Simulation summary

Q: What does r²SCAN give for TaNbP2 in Imm2 (Imm2 order with 17% unlike pairs)?
A: The energy measured from that of the Imm2 ordering with an unlike-pair fraction of 33% is 0.511 meV per atom.